We ran DFT-PBEsol on NaAlPH [Cmc21] (remark: doubtful) and found that its conduction-band effective mass is 0.37 m₀.

When Cs3La3TeS5 [Cm] is calculated with DFT-r2SCAN (remark: doubtful), the conduction-band effective mass is 0.61 m₀.

We ran DFT-PBEsol on K3Rb2AuO2Te [P-4m2] and found that its conduction-band effective mass is 0.93 m₀.

We ran DFT-r2SCAN on CaMg2CdTe2Se2 [I4/mmm] and found that its conduction-band effective mass is 0.25 m₀.

We ran HSEsol on Cd2SnPbP4 [I-4] and found that its conduction-band effective mass is 0.05 m₀.

We ran HLE17 on Sr2CaPbSe4 [P2/m] and found that its conduction-band effective mass is 0.39 m₀.

We ran DFT-PBEsol on ordered Cs0.5Rb0.5HBrCl [C2] and found that its conduction-band effective mass is 0.38 m₀.

When ordered Ba0.5Sr0.5CaZnN2 [Amm2] is calculated with DFT (LDA) (remark: doubtful), the conduction-band effective mass is 0.37 m₀.

We ran DFT-PBEsol on ordered Sr0.5Ca0.5CrO4 [C2/m] and found that its conduction-band effective mass is 2.38 m₀.

We ran BEEF-vdW on Ge5C3 [I-42m] and found that its conduction-band effective mass is 0.09 m₀.

We ran vdW-DF-C09 on Sr2La2O5 [Cmce] and found that its conduction-band effective mass is 1.17 m₀.

We ran BEEF-vdW on Sr3BeN2O [P4/mmm] and found that its conduction-band effective mass is 0.32 m₀.

When Ba2CaB2Se3S3 [P1] is calculated with DFT-PBEsol, the conduction-band effective mass is 0.85 m₀.

We ran DFT-PBEsol on Ge6TeSe2S3 [P1] (remark: doubtful: the gap is so narrow that the bands may be inverted) and found that its conduction-band effective mass is 0.14 m₀.

We ran DFT-r2SCAN on PbCd2SeTe2 [Cm] and found that its conduction-band effective mass is 0.36 m₀.

When a 2D slab of SnZnSSe [P3m1] (2L) is calculated with HISS (remark: doubtful), the conduction-band effective mass is 0.56 m₀.

We ran PBEsol+U on KLiAgVO4 [I-4] and found that its conduction-band effective mass is 1.02 m₀.

When RuSbAs [P21/c] is calculated with DFT-r2SCAN, the conduction-band effective mass is 0.72 m₀.

We ran rVV10 on a 2D slab of CoSeBr [C2/m] (4L) (remark: doubtful) and found that its conduction-band effective mass is 0.40 m₀.

When Rb2InGaAs2O [Cm] is calculated with mTASK, the conduction-band effective mass is 0.35 m₀.

When Tl4InI5 [Immm] is calculated with r²SCAN+rVV10 (remark: doubtful), the conduction-band effective mass is 0.29 m₀.

We ran HISS on Sn3Pt2S10 [C2/m] and found that its conduction-band effective mass is 0.75 m₀.

When Sr3SiS [Imma] is calculated with DFT-r2SCAN, the conduction-band effective mass is 0.25 m₀.

We ran DFT-PBEsol on ScNbO4 [I41/a] and found that its conduction-band effective mass is 1.74 m₀.